Computed values

amorphous Al2O3 film with Mo(110) top and bottom electrodes and 6.2 × 10¹⁴ cm⁻² of extra oxygen, Mo atom (bonded to 1 O at 2.21 Å, 9 Mo at 2.59 to 3.25 Å and 1 Al at 2.75 Å; bonded to the added Al; in the electrode's outer plane) at Al on Mo's site (1.0 Å outside the electrode's outer plane) in a stack by r2SCAN ΔSCF (remark: atoms' shifts narrowly missed their lab check; one small model of the interface; the stack has a lower, rebuilt form) -> core-level Mo 3d5/2 binding energy (from the Fermi level, calibrated to one measured line) 227.81 eV, core-level Mo 3d binding-energy shift (relative to the mean line inside the electrode without the defect) -0.26 eV
(110) surface of molybdenum with a 2×1 superstructure of oxygen in threefold hollows at half-monolayer coverage, surface Mo atom (bonded to 10 Mo, and to O of the adsorbate; 1.2 Å below the adsorbate-free surface's top heavy atom) beside reacted BuPO3H2 (split into C4H10O3P (on Mo) and H (on O)), surface concentration Γ = 0.55 nm⁻² by r2SCAN ΔSCF on r2SCAN+rVV10 geometries (remark: its lab check passed, but had no case like this; other products may be lower) -> core-level Mo 3d5/2 binding energy (from the Fermi level, calibrated to one measured line) 227.76 eV, core-level Mo 3d5/2 binding-energy shift (relative to the substrate's own line) -0.13 eV, initial-state part of the Mo 3d5/2 shift (relative to the substrate's own line) -0.01 eV, final-state (screening) part of the Mo 3d5/2 shift (relative to the substrate's own line) -0.12 eV
α-cristobalite SiO2(101) with 4.9 single silanols per nm², Mo atom (bonded to 5 Cl, and to O of the surface) of intact adsorbed MoCl5, coverage 0.61 per nm² by r2SCAN ΔSCF on r2SCAN+rVV10 geometries (remark: its lab check passed, but had no case like this; its calibration, in a metal, may not carry over; about the mean of a spin-split line; less sure for a transition metal in a compound) -> core-level Mo 3d5/2 binding energy (from the vacuum level of the adsorbate-free surface, calibrated to one measured line) 238.26 eV
clean (101) face of TiO2 in the anatase structure, Mo atom (bonded to O and 4 Cl, and to O of the surface) of intact adsorbed MoOCl4, surface concentration Γ = 0.86 nm⁻² by r2SCAN ΔSCF on r2SCAN+rVV10 geometries (remark: its lab check passed, but had no case like this; partly dissociated, with a bond stretched by over 18%; its calibration, in a metal, may not carry over; at best metastable, as a reacted form is lower; less sure, as electrons probably drifted into a level that the hole pulls down; functionals disagree widely; less sure for a transition metal in a compound) -> core-level Mo 3d5/2 binding energy (from the vacuum level of the adsorbate-free surface, calibrated to one measured line) 238.32 eV
clean C54 TiSi2(001) surface, Mo atom (bonded to O and 4 Cl, and to 2 Si and Ti of the surface) of intact adsorbed MoOCl4, surface concentration Γ = 0.64 nm⁻² by RPBE ΔSCF on r2SCAN+rVV10 geometries (remark: its lab check passed, but had no case like this; the thin slab distorts; the surface is metastable, as it has a lower form; partly dissociated, with a bond stretched by over 18%; its calibration, in a metal, may not carry over; at best metastable, as a reacted form is lower; about the mean of a spin-split line; less sure for a transition metal in a compound) -> core-level Mo 3d5/2 binding energy (from the Fermi level, calibrated to one measured line) 228.40 eV
AlN(0001), with three F for every four top Al atoms, Mo atom (bonded to 2 O and 2 Cl, and to F of the surface) of intact adsorbed MoO2Cl2, coverage 1.00 per nm² by PBEsol ΔSCF on r2SCAN+rVV10 geometries (remark: its lab check passed, but had no case like this; the slab has an unscreened polarization field; the slab's own field lowers the top's lines by roughly 0.55 eV against the substrate's; its calibration, in a metal, may not carry over; a bond of the surface opens; less sure, as electrons probably drifted into a level that the hole pulls down; functionals disagree widely; less sure for a transition metal in a compound) -> core-level Mo 3d5/2 binding energy (from the vacuum level of the adsorbate-free surface, calibrated to one measured line) 239.27 eV
bare θ-TaN(0001), ending in Ta, Mo atom (in Cl2Mo; bonded to 2 Cl, and to 3 Ta of the surface) of reacted MoCl5 (split into Cl2Mo (on Ta) and 3 × Cl (on Ta)), surface concentration Γ = 1.12 nm⁻² by RPBE ΔSCF on r2SCAN+rVV10 geometries (remark: its lab check passed, but had no case like this; the surface is metastable, as it has a lower form; its calibration, in a metal, may not carry over; other products may be lower; less sure for a transition metal in a compound) -> core-level Mo 3d5/2 binding energy (from the Fermi level, calibrated to one measured line) 227.24 eV
bare m-HfO2(001) surface, Mo atom (bonded to 6 F, and to O of the surface) of intact adsorbed MoF6, surface concentration Γ = 0.95 nm⁻² by r2SCAN ΔSCF on r2SCAN+rVV10 geometries (remark: its lab check passed, but had no case like this; the surface is metastable, as it has a lower form; partly dissociated, with a bond stretched by over 18%; its calibration, in a metal, may not carry over; at best metastable, as a reacted form is lower; a bond of the surface opens; less sure, as electrons probably drifted into a level that the hole pulls down; functionals disagree widely; less sure for a transition metal in a compound) -> core-level Mo 3d5/2 binding energy (from the vacuum level of the adsorbate-free surface, calibrated to one measured line) 240.24 eV
a-Al2O3 functionalized with OH at 7.2 groups/nm², Mo atom (bonded to 4 N) of intact adsorbed Mo(NtBu)2(NMe2)2, surface concentration Γ = 0.45 nm⁻² by HSE06 ΔSCF on r2SCAN+rVV10 geometries (remark: its lab check passed, but had no case like this; one small patch, and a learned potential made the glass; the surface is metastable, as it has a lower form; its calibration, in a metal, may not carry over; at best metastable, as a reacted form is lower; a bond of the surface opens; less sure for a transition metal in a compound) -> core-level Mo 3d5/2 binding energy (from the vacuum level of the adsorbate-free surface, calibrated to one measured line) 236.45 eV